Simulation summary

PbMg$_{2}$O$_{4}$ (Imma, orthorhombic); DFT-HSE06; calculated VBM–CBM gap 2.54 eV